First-principles data

Pt1 S6 Ta2 (C2/m, no. 12), arsenic-for-sulfur substitution (site 1 of 3), 1 out of 18; LDA; density of states within about 0.4 eV of the Fermi level 0.185 states/eV per atom
celestine (SrSO$_4$); HSE06; computed smallest direct gap 8.113 eV
Mg2 Pd1(100) (I4/mcm, no. 140), film 12.6 angstroms in thickness; r²SCAN; mean distance to the nearest neighbour 2.679 Å; distance between the film's outermost nuclei 11.33 Å; shortest distance between two atoms 2.647 Å
Heusler TiNi$_2$Sn(110), film 6.4 angstroms in thickness; r2SCAN+rVV10; surface energy 1.88 J/m2
As1 La1 O1 Rh1(100) (P4/nmm, no. 129), film 8.2 angstroms in thickness; LDA; density of states within about 0.2 eV of the Fermi level 0.237 states/eV per atom
In2 Pd1 Sc1(110) (C2/m, no. 12), film 11.2 angstroms in thickness; r²SCAN; work function 3.96 eV
Au5 Nb1 (P2/m, no. 10); r²SCAN; density of states within about 0.4 eV of the Fermi level 0.714 states/eV per atom; shear modulus (Hill average) 29.01 GPa; Young's modulus (Hill average) 82.09 GPa; Poisson's ratio (Hill average) 0.415; longitudinal speed of sound in a polycrystal 3.437 km/s; transverse speed of sound in a polycrystal 1.310 km/s
Bi1 O8 Sb1 Y2(010) (Cmmm, no. 65), film 3.6 angstroms in thickness; PBEsol; electron affinity 5.35 eV